{"compound": "amorphous InGaZnO4 cooled from the melt at 270 K/ps", "system": "In atom (bonded to 5 O at 2.03 to 2.29 Å), defect-free, quenched sample 3", "method": "r2SCAN", "remark": "such values missed their lab check, which had only other elements; a learned potential made the glass", "¹¹⁵In NQCC (C_Q) [MHz]": -229, "electric-field-gradient (EFG) asymmetry η": 0.38}
{"compound": "amorphous In-Zn-O with In:Zn = 1:3", "system": "In atom (bonded to 5 O; 3.69 Å from the defect) (the lower in coupling of 2 such) at an O vacancy holding one H (charge -1; as H on metal; the missing O was bonded to 1 In and 3 Zn; nearest metals Zn at 1.5 Å, Zn at 1.7 Å, Zn at 1.8 Å, Zn at 2.6 Å and Zn at 2.9 Å)", "method": "HSE06 on r2SCAN geometries", "remark": "such values missed their lab check, which had only other elements; a learned potential made the glass; metals trap two of the electrons, and in HSE06 such forms are almost never as stable as charge +1", "¹¹⁵In NQCC (C_Q) [MHz]": -306}
{"compound": "amorphous In-Ga-O with In:Ga = 1:5", "system": "In atom (bonded to 5 O; 3.35 Å from the defect) at an O vacancy holding one H (charge -1; as H on metal; the missing O was bonded to 1 In and 3 Ga; nearest metals Ga at 1.5 Å, Ga at 2.1 Å, Ga at 2.1 Å, In at 2.3 Å and In at 3.5 Å)", "method": "HSE06 on r2SCAN geometries", "remark": "such values missed their lab check, which had only other elements; a learned potential made the glass; metals trap two of the electrons, and in HSE06 such forms are almost never as stable as charge +1", "¹¹⁵In NQCC (C_Q) [MHz]": 282}
{"compound": "a-In–Ga–Zn–O with cation ratio In:Ga:Zn = 1:4:1", "system": "In atom (bonded to 5 O; to 6 O without the defect; 2.55 Å from the defect) at an O vacancy (charge 0; the missing O was bonded to 1 In and 2 Ga; nearest metals Ga at 1.3 Å, Ga at 1.7 Å, In at 2.5 Å, Ga at 3.1 Å and Ga at 3.4 Å)", "method": "r2SCAN", "remark": "such values missed their lab check, which had only other elements; a learned potential made the glass", "¹¹⁵In NQCC (C_Q) [MHz]": 268, "electric-field-gradient (EFG) asymmetry η": 0.13}
{"compound": "amorphous In-Ga oxide (In:Ga = 3:1)", "system": "In atom (bonded to 6 O at 2.08 to 2.46 Å), defect-free, quenched sample 2", "method": "HSE06 on r2SCAN geometries", "remark": "such values missed their lab check, which had only other elements; a learned potential made the glass", "¹¹⁵In NQCC (C_Q) [MHz]": -268}
{"compound": "a-In–Ga–Zn–O with cation ratio In:Ga:Zn = 5:1:3", "system": "In atom (neighbours O at 2.03, 2.10, 2.25 and 2.26 Å; H at 1.85 Å; nearest metal Zn at 3.10 Å; 1.85 Å from the defect) at an O vacancy holding one H (charge +1; as H on metal; the missing O was bonded to 3 In and 1 Zn; nearest metals In at 1.9 Å, In at 2.5 Å, In at 2.5 Å, Zn at 2.6 Å and In at 3.3 Å)", "method": "LAK on r2SCAN geometries", "remark": "such values missed their lab check, which had only other elements; a learned potential made the glass; includes a lasting rearrangement of the glass", "¹¹⁵In NQCC (C_Q) [MHz]": -269, "electric-field-gradient (EFG) asymmetry η": 0.50}
{"compound": "a-In–Ga–Zn–O with cation ratio In:Ga:Zn = 2:2:1", "system": "In atom (bonded to 6 O; 2.94 Å from the defect) at interstitial H (charge +1; as a hydroxyl; nearest metals Ga at 2.4 Å, Ga at 2.4 Å, In at 2.9 Å, In at 3.1 Å and Ga at 3.1 Å)", "method": "LAK on r2SCAN geometries", "remark": "such values missed their lab check, which had only other elements; a learned potential made the glass", "¹¹⁵In NQCC (C_Q) [MHz]": -140}
{"compound": "a-In–Ga–Zn–O with cation ratio In:Ga:Zn = 4:2:3", "system": "In atom (bonded to 5 O; 3.16 Å from the defect) at interstitial H (charge -1; as H on metal; nearest metals Zn at 1.8 Å, In at 1.9 Å, Zn at 3.0 Å, Zn at 3.1 Å and In at 3.2 Å)", "method": "r2SCAN", "remark": "such values missed their lab check, which had only other elements; a learned potential made the glass; usually not the lowest form at this charge", "¹¹⁵In NQCC (C_Q) [MHz]": -225, "electric-field-gradient (EFG) asymmetry η": 0.80}
{"compound": "amorphous In-Ga-Zn oxide (In:Ga:Zn = 2:1:2)", "system": "In atom (bonded to 5 O; 2.50 Å from the defect) at an O vacancy holding one H (charge +1; as H on metal; the missing O was bonded to 3 In and 1 Ga; nearest metals Ga at 1.8 Å, In at 2.4 Å, In at 2.5 Å, In at 2.5 Å and Ga at 3.6 Å)", "method": "LAK on r2SCAN geometries", "remark": "such values missed their lab check, which had only other elements; a learned potential made the glass", "¹¹⁵In NQCC (C_Q) [MHz]": -260}
{"compound": "amorphous In-Zn-O with In:Zn = 1:2", "system": "In atom (bonded to 5 O; to 6 O without the defect; 2.33 Å from the defect) at an O vacancy (charge 0; the missing O was bonded to 3 In and 1 Zn; nearest metals In at 1.2 Å, Zn at 2.1 Å, In at 2.3 Å, In at 3.1 Å and In at 3.2 Å)", "method": "r2SCAN", "remark": "such values missed their lab check, which had only other elements; a learned potential made the glass; the structure isn't a minimum in HSE06", "¹¹⁵In NQCC (C_Q) [MHz]": -230, "electric-field-gradient (EFG) asymmetry η": 0.73}
{"compound": "a-In–Ga–Zn–O with cation ratio In:Ga:Zn = 3:1:2", "system": "In atom (bonded to 5 O; 3.98 Å from the defect) at interstitial H (charge -1; as H on metal; nearest metals Zn at 1.8 Å, In at 1.9 Å, Zn at 2.5 Å, In at 2.7 Å and Ga at 3.3 Å)", "method": "r2SCAN", "remark": "such values missed their lab check, which had only other elements; a learned potential made the glass; usually not the lowest form at this charge; includes a lasting rearrangement of the glass", "¹¹⁵In NQCC (C_Q) [MHz]": 180, "electric-field-gradient (EFG) asymmetry η": 0.82}
{"compound": "amorphous In-Ga-O with In:Ga = 1:1", "system": "In atom (bonded to 5 O and 1 H; to 6 O without the defect; 2.03 Å from the defect) at interstitial H (charge -1; as H on metal; nearest metals Ga at 1.7 Å, In at 2.0 Å, In at 2.7 Å, Ga at 3.0 Å and In at 3.6 Å)", "method": "r2SCAN", "remark": "such values missed their lab check, which had only other elements; a learned potential made the glass; usually not the lowest form at this charge", "¹¹⁵In NQCC (C_Q) [MHz]": -263, "electric-field-gradient (EFG) asymmetry η": 0.64}
{"compound": "amorphous In2O3", "system": "In atom (bonded to 6 O at 2.08 to 2.54 Å), defect-free, quenched sample 1", "method": "HSE06 on r2SCAN geometries", "remark": "such values missed their lab check, which had only other elements; a learned potential made the glass; the sign means little, as η is near 1", "¹¹⁵In NQCC (C_Q) [MHz]": 143}
{"compound": "amorphous In-Ga-Zn oxide (In:Ga:Zn = 3:1:1)", "system": "In atom (bonded to 6 O at 2.11 to 2.39 Å), defect-free, quenched sample 4", "method": "HSE06 on r2SCAN geometries", "remark": "such values missed their lab check, which had only other elements; a learned potential made the glass", "¹¹⁵In NQCC (C_Q) [MHz]": 262}
{"compound": "amorphous In-Zn-O with In:Zn = 5:1", "system": "In atom (bonded to 6 O; to 5 O without the defect; 2.32 Å from the defect) at an O vacancy (charge +2; the missing O was bonded to 4 In; nearest metals In at 2.1 Å, In at 2.2 Å, In at 2.3 Å, In at 2.3 Å and In at 3.4 Å)", "method": "r2SCAN", "remark": "such values missed their lab check, which had only other elements; a learned potential made the glass; includes a lasting rearrangement of the glass", "¹¹⁵In NQCC (C_Q) [MHz]": 279, "electric-field-gradient (EFG) asymmetry η": 0.18}
{"compound": "a-In–Ga–Zn–O with cation ratio In:Ga:Zn = 1:1:2", "system": "In atom (bonded to 6 O; 3.61 Å from the defect) at an O vacancy (charge 0; the missing O was bonded to 1 In, 1 Ga and 2 Zn; nearest metals Zn at 1.6 Å, In at 1.9 Å, Zn at 2.3 Å, Ga at 2.5 Å and Zn at 3.2 Å)", "method": "LAK on r2SCAN geometries", "remark": "such values missed their lab check, which had only other elements; a learned potential made the glass; it may ionize in a larger cell; includes a lasting rearrangement of the glass", "¹¹⁵In NQCC (C_Q) [MHz]": 167}
{"compound": "amorphous In-Zn-O with In:Zn = 2:1", "system": "In atom (bonded to 6 O at 2.09 to 2.50 Å), defect-free, quenched sample 1", "method": "r2SCAN", "remark": "such values missed their lab check, which had only other elements; a learned potential made the glass", "¹¹⁵In NQCC (C_Q) [MHz]": -259, "electric-field-gradient (EFG) asymmetry η": 0.88}
{"compound": "a-In–Ga–Zn–O with cation ratio In:Ga:Zn = 4:1:1", "system": "In atom (bonded to 5 O; 3.37 Å from the defect) at an O vacancy holding one H (charge -1; as H on metal; the missing O was bonded to 3 In and 1 Ga; nearest metals In at 1.6 Å, In at 1.7 Å, In at 2.5 Å, In at 3.3 Å and In at 3.4 Å)", "method": "HSE06 on r2SCAN geometries", "remark": "such values missed their lab check, which had only other elements; a learned potential made the glass; it may ionize in a larger cell; metals trap two of the electrons, and in HSE06 such forms are almost never as stable as charge +1", "¹¹⁵In NQCC (C_Q) [MHz]": 187}
{"compound": "amorphous In-Zn-O with In:Zn = 1:1", "system": "In atom (bonded to 4 O and 1 H; to 5 O without the defect; 1.90 Å from the defect) at interstitial H (charge -1; as H on metal; nearest metals In at 1.7 Å, In at 1.9 Å, In at 2.7 Å, In at 2.8 Å and In at 3.4 Å)", "method": "LAK on r2SCAN geometries", "remark": "such values missed their lab check, which had only other elements; a learned potential made the glass; usually not the lowest form at this charge", "¹¹⁵In NQCC (C_Q) [MHz]": 255}
{"compound": "a-In–Ga–Zn–O with cation ratio In:Ga:Zn = 3:2:1", "system": "In atom (with a share of the trapped electrons; neighbours O at 2.20, 2.21, 2.30, 2.31 and 2.33 Å; nearest metal In at 2.85 Å; 4.74 Å from the defect) at interstitial H (charge -1; as a hydroxyl; nearest metals Zn at 2.6 Å, Ga at 2.6 Å, In at 2.8 Å, Ga at 2.9 Å and Zn at 3.3 Å)", "method": "r2SCAN", "remark": "such values missed their lab check, which had only other elements; a learned potential made the glass; metals trap two of the electrons, and in HSE06 such forms are almost never as stable as charge +1; includes a lasting rearrangement of the glass", "¹¹⁵In NQCC (C_Q) [MHz]": 208, "electric-field-gradient (EFG) asymmetry η": 0.54}
{"compound": "a-In–Ga–Zn–O with cation ratio In:Ga:Zn = 2:3:1", "system": "In atom (neighbours O at 2.10, 2.12, 2.22, 2.25 and 2.64 Å; H at 1.79 Å; nearest metal Ga at 3.25 Å; 1.79 Å from the defect) at interstitial H (charge -1; as H on metal; nearest metals In at 1.8 Å, Ga at 1.8 Å, Zn at 2.8 Å, Ga at 3.0 Å and In at 3.1 Å)", "method": "HSE06 on r2SCAN geometries", "remark": "such values missed their lab check, which had only other elements; a learned potential made the glass; usually not the lowest form at this charge", "¹¹⁵In NQCC (C_Q) [MHz]": -309, "electric-field-gradient (EFG) asymmetry η": 0.17}
{"compound": "a-In–Ga–Zn–O with cation ratio In:Ga:Zn = 2:1:1", "system": "In atom (bonded to 5 O; 3.26 Å from the defect) at interstitial H (charge -1; as H on metal; nearest metals Zn at 1.7 Å, Zn at 1.8 Å, In at 2.1 Å, In at 3.1 Å and In at 3.3 Å)", "method": "HSE06 on r2SCAN geometries", "remark": "such values missed their lab check, which had only other elements; a learned potential made the glass; usually not the lowest form at this charge", "¹¹⁵In NQCC (C_Q) [MHz]": 358}
{"compound": "a-In–Ga–Zn–O with cation ratio In:Ga:Zn = 10:1:1", "system": "In atom (bonded to 5 O and 1 H; to 6 O without the defect; 2.04 Å from the defect) at an O vacancy holding two H (charge +2; as one H on metal and a hydroxyl; the missing O was bonded to 3 In; nearest metals In at 1.8 Å, In at 2.3 Å, In at 2.3 Å, In at 3.2 Å and In at 3.6 Å)", "method": "LAK on r2SCAN geometries", "remark": "such values missed their lab check, which had only other elements; a learned potential made the glass", "¹¹⁵In NQCC (C_Q) [MHz]": -160}
{"compound": "amorphous In-Ga-O with In:Ga = 1:2", "system": "In atom (bonded to 6 O; 2.68 Å from the defect) at interstitial H (charge +1; as a hydroxyl; nearest metals Ga at 2.4 Å, In at 2.5 Å, Ga at 2.6 Å, In at 2.7 Å and Ga at 2.8 Å)", "method": "LAK on r2SCAN geometries", "remark": "such values missed their lab check, which had only other elements; a learned potential made the glass; the sign means little, as η is near 1", "¹¹⁵In NQCC (C_Q) [MHz]": 167}